{"compound": "Pb4Mg2S3Se3", "space_group": "C2/m", "method": "r²SCAN-L", "remark": "doubtful", "harmonic average of the effective mass of holes over crystal directions [m₀]": 0.282}
{"compound": "MgCdHg2S4", "space_group": "Pm", "method": "GGA-PBEsol", "harmonic average of the effective mass of holes over crystal directions [m₀]": 0.272, "Hill shear modulus [GPa]": 16.38, "Young's modulus E in the Hill approximation [GPa]": 44.99, "highest Γ-point phonon frequency of the simulation cell [cm⁻¹]": 336.4, "E_mix (ref. MgHgS2 and CdHgS2, both Pmc21) [meV atom⁻¹]": 1.581, "νH": 0.373}
{"compound": "Al5P4Sb", "space_group": "I-4", "method": "DFT-LDA", "harmonic average of the effective mass of holes over crystal directions [m₀]": 0.318}
{"compound": "Li3HF2", "space_group": "C2/c", "method": "GGA-PBEsol", "harmonic average of the effective mass of holes over crystal directions [m₀]": 2.353, "Hill shear modulus [GPa]": 48.80, "Young's modulus E in the Hill approximation [GPa]": 114.7, "highest Γ-point phonon frequency of the simulation cell [cm⁻¹]": 992.0, "E_mix (ref. LiF and LiH, both Fm-3m) [meV atom⁻¹]": 18.64, "νH": 0.175}
{"compound": "Ag2AlF5", "space_group": "Immm", "method": "GGA-PBEsol", "remark": "doubtful", "harmonic average of the effective mass of holes over crystal directions [m₀]": 4.281}
{"compound": "LiInSSe", "space_group": "I212121", "method": "GGA-PBEsol", "harmonic average of the effective mass of holes over crystal directions [m₀]": 0.600, "Hill shear modulus [GPa]": 14.95, "Young's modulus E in the Hill approximation [GPa]": 39.44, "νH": 0.319, "longitudinal wave velocity of the polycrystalline aggregate [km/s]": 3.739}
{"compound": "BeCdGeS3O", "space_group": "P1", "method": "GGA-PBEsol", "harmonic average of the effective mass of holes over crystal directions [m₀]": 1.552, "Hill shear modulus [GPa]": 27.44, "Young's modulus E in the Hill approximation [GPa]": 71.38, "highest Γ-point phonon frequency of the simulation cell [cm⁻¹]": 792.8, "E_mix (ref. BeCdGeO4 and BeCdGeS4, both I-4) [meV atom⁻¹]": 33.13, "νH": 0.301}
{"compound": "ordered AlP0.75As0.25", "space_group": "P3m1", "method": "rev-vdW-DF2", "harmonic average of the effective mass of holes over crystal directions [m₀]": 0.362}
{"compound": "In2Al2P3Sb", "space_group": "Amm2", "method": "GGA-PBEsol", "harmonic average of the effective mass of holes over crystal directions [m₀]": 0.186, "Hill shear modulus [GPa]": 32.94, "Young's modulus E in the Hill approximation [GPa]": 84.85, "νH": 0.288, "empirically estimated Vickers hardness [GPa]": 4.975}
{"compound": "RbLuRuH6", "space_group": "F-43m", "method": "DFT-LDA", "remark": "doubtful", "harmonic average of the effective mass of holes over crystal directions [m₀]": 3.783}
{"compound": "CsTlPb2Cl6", "space_group": "R3", "method": "LAK", "harmonic average of the effective mass of holes over crystal directions [m₀]": 0.413}
{"compound": "Be2Zn2Te3S", "space_group": "Cm", "method": "r²SCAN", "harmonic average of the effective mass of holes over crystal directions [m₀]": 0.323, "highest Γ-point phonon frequency of the simulation cell [cm⁻¹]": 529.5, "E_mix (ref. BeZnS2 and BeZnTe2, both Cm) [meV atom⁻¹]": 63.86}
{"compound": "Au2In2Se3S", "space_group": "Pm", "method": "HLE17", "harmonic average of the effective mass of holes over crystal directions [m₀]": 0.747}
{"compound": "Rb2SnZn2Te4", "space_group": "C2/m", "method": "r²SCAN+SOC", "remark": "doubtful", "harmonic average of the effective mass of holes over crystal directions [m₀]": 0.760}
{"compound": "MgLu2SiO6", "space_group": "R-3", "method": "r²SCAN", "remark": "doubtful", "harmonic average of the effective mass of holes over crystal directions [m₀]": 2.253}
{"compound": "NaInO2", "space_group": "R-3m", "method": "PBEsol+U", "remark": "doubtful", "harmonic average of the effective mass of holes over crystal directions [m₀]": 1.520}
{"compound": "TaNS", "space_group": "C2/m", "method": "r²SCAN", "harmonic average of the effective mass of holes over crystal directions [m₀]": 1.104}
{"compound": "MgWO4", "space_group": "P2_1/c", "method": "GAM", "remark": "doubtful", "harmonic average of the effective mass of holes over crystal directions [m₀]": 3.498}
{"compound": "LiTaIrAl", "space_group": "F-43m", "method": "r²SCAN+D3(BJ)", "harmonic average of the effective mass of holes over crystal directions [m₀]": 0.292}
{"compound": "RbTaSe2", "space_group": "P-6m2", "method": "GGA-PBEsol", "harmonic average of the effective mass of holes over crystal directions [m₀]": 0.556, "Hill shear modulus [GPa]": 38.39, "Young's modulus E in the Hill approximation [GPa]": 96.27, "C11 [GPa]": 118.7, "C12 [GPa]": 43.63}
{"compound": "CsAgTe", "space_group": "P6_3/mmc", "method": "WC", "harmonic average of the effective mass of holes over crystal directions [m₀]": 0.126}
{"compound": "KLuRuH6", "space_group": "F-43m", "method": "r²SCAN+D3(BJ)-ATM", "remark": "doubtful", "harmonic average of the effective mass of holes over crystal directions [m₀]": 7.955}
{"compound": "Cs4TeSeS4", "space_group": "Cm", "method": "r²SCAN+D3(BJ)-ATM", "harmonic average of the effective mass of holes over crystal directions [m₀]": 6.042, "highest Γ-point phonon frequency of the simulation cell [cm⁻¹]": 372.9}
{"compound": "GaNbO4", "space_group": "Pnc2", "method": "optPBE-vdW", "remark": "doubtful", "harmonic average of the effective mass of holes over crystal directions [m₀]": 2.567}